Calculated properties

Task: estimate the TASK result for extra H atom at an interstitial site near the amorphous HfO2/amorphous SiO2 interface (0.8 Å into the amorphous SiO2 from interface 1, bonded to 1 O at charge +1, bonded to 1 Hf at charge -1) (remark: one site in one model; includes a wider rearrangement of the stack; not converged with the cell's size; the same calculation in HSE06 missed its lab check).
Answer: trap energy E_T − E_V for the +1/-1 transition, with respect to the a-HfO2 valence band 3.09 eV

Task: estimate the TASK result for extra H atom at an interstitial site near the amorphous HfO2/amorphous Al2O3 interface (1.4 Å into the amorphous Al2O3 from interface 2, bonded to 1 O at charge +1, bonded to 2 Hf at charge -1) (remark: one site in one model; a metastable level in HSE06; the H stays a proton, with its electrons on the stack's own atoms; not converged with the cell's size; its depth differs with its charge; the same calculation in HSE06 missed its lab check).
Answer: trap energy E_T − E_V for the 0/-1 transition, with respect to the a-HfO2 valence band 1.26 eV